Computed values

At the r2SCAN level, neutral interstitial Au in monoclinic Sr3Pd8Au (C2/m, no. 12) (36-atom cell) shows a largest displacement magnitude among host-lattice atoms of 3.512 angstrom.
At the OFR2 level, tetragonal RhPt3Zn4 (P4/mmm, no. 123) shows a density of states within about 0.4 eV of the Fermi energy of 0.259 states/eV per atom.
According to vdW-DF2, the tetragonal Sr2ScO3Cl(100) surface (P4/nmm, no. 129) (6.1 Å film) has a conduction band minimum below the vacuum level of 1.7 eV.
At the PET-OMat-S (machine-learned potential) level, the orthorhombic Y6In5Ga(010) surface (Cmmm, no. 65) (15.6 Å film) shows a surface energy of 0.8 J/m2.
At the r2SCAN+D3(BJ) level, a 2D sheet of monoclinic CaOCl (C2/m, no. 12) (3 layers) shows a conduction band minimum below the vacuum level of 4.2 eV.
According to rVV10, rhombohedral Sb2S2Te (R3m, no. 160) has a lowest zone-centre optic mode frequency (negative when imaginary) of 36.22 1/cm.
At the r2SCAN level, orthorhombic Mg5Zr3Ta (Imm2, no. 44) shows a formation energy per atom of 0.1 eV atom⁻¹.
At the r2SCAN level, a neutral missing O atom (next to 2 Bi) in cubic Ba4FeBi3O12 (Im-3m, no. 229) (40-atom cell, from the pure elements) (remark: doubtful) shows an E_f of 2.1 eV.
According to PBEsol, a slab model of the (010) surface of Ca2Pt2Cd (about 9 Å thick, with Au for the outermost Pt) has an electron work function of 3.9 eV.
According to PBEsol, a Sr atom occupying a La lattice site in tetragonal La2PdO2 (I4/mmm, no. 139) (1 in 10) has an a of 4.008 angstrom, a lattice constant c of 13.14 angstrom, a mean dopant–neighbour distance over the 4 closest atoms of 2.417 angstrom and a relative variation of the volume per atom of 6.220 %.
According to HSE06, a S atom occupying a Se lattice site (site 2 of 3) in monoclinic CdZn5Se3Te3 (Cm, no. 8) (1 in 9) has a computed maximum gap around the Fermi energy of 1.851 eV and a computed gap between the highest occupied and lowest unoccupied levels of 1.851 eV.
According to r2SCAN+SOC, a Cu atom occupying a Mg lattice site in tetragonal Mg2Hf2Ti (I4/mmm, no. 139) (1 in 10) has a density of states within about 0.4 eV of the Fermi energy of 0.758 states/eV per atom.
According to r2SCAN, Pb substituting for Sn in Zr5Sn3P (P63/mcm) (1 in 12) has an a of 8.608 angstrom, a lattice constant c of 5.960 angstrom, a mean dopant–neighbour distance over the 13 closest atoms of 3.247 angstrom and a relative variation of the volume per atom of 0.305 %.
At the r2SCAN level, trigonal Ca3ZnAl3Sn2 (P31m, no. 157) shows a density of states within about 0.4 eV of the Fermi energy of 0.303 states/eV per atom.
At the TASK level, the (10-10) surface plane of trigonal mercury polonide (HgPo) (P3_121, no. 152) (5.3 Å film) shows a conduction band minimum below the vacuum level of 3.6 eV.
At the PBEsol level, the (100) surface of In5P2As3 (C2) (19.0 Å film) shows a surface energy of 0.8 J/m2.
At the HISS level, rhombohedral ZrPd4Al3 (R-3m, no. 166) (remark: doubtful: it relaxed to a cell whose proportions differ from the given one's by over 8%) shows a density of states within about 0.4 eV of the Fermi energy of 0.355 states/eV per atom.
At the HSEsol level, the orthorhombic BaCu2Te2(010) surface (Pnma, no. 62) (8.8 Å film) shows a computed minimum direct energy gap of 1.956 eV.
According to r2SCAN, a Pb atom occupying an In lattice site in tetragonal Yb2Pd2In (P4/mbm, no. 127) (1 in 6) has an energy of substitution of 0.2 eV.
At the HSE06 level, tetragonal Sr2NiPt3SiGe3 (P-4m2, no. 115) shows a density of states within about 0.4 eV of the Fermi energy of 0.405 states/eV per atom and a mixing enthalpy with respect to P-4m2 Sr2NiPt3Si4 and P-4m2 Sr2NiPt3Ge4 of 3.880 meV per atom.
According to PBEsol+DMFT, tetragonal Co4Pt5Zn (P4/mmm, no. 123) has a largest long-lived d-shell local moment in the paramagnetic state of 1.549 μB, a maximum instantaneous local moment of a d shell of 1.905 μB and a m*/m_band of 3.674.
According to HSE06, Ni9PbGe2 (P-3m1) (remark: doubtful: it includes the strain energy of another functional's geometry) has a formation energy per atom of -0.1 eV atom⁻¹.
According to PBEsol, tetragonal TaRhNiZn (I-4m2, no. 119) has a formation energy per atom of -0.4 eV atom⁻¹.
According to PBEsol, M'-YTaO4 (P2/c) has a median optical transition energy of 8.474 eV.